{"compound": "GaAl4BAs6", "space_group": "Cm", "method": "PBEsol", "bulk modulus [GPa]": 77}
{"compound": "SnTe", "space_group": "R-3m", "system": "+0.75% biaxial strain in the (0001) plane", "method": "optPBE-vdW", "remark": "without LO-TO splitting", "highest zone-center phonon frequency [cm⁻¹]": 158}